compound & symmetry & method & remark & alloy formation enthalpy from the Pm parent compounds WTiV$_{2}$O$_{8}$ and WTiNb$_{2}$O$_{8}$ [meV atom⁻¹] \\
\hline
WTiNbVO$_{8}$ & Pm & PBE & doubtful: it includes the strain energy of another functional's geometry & -2.934 \\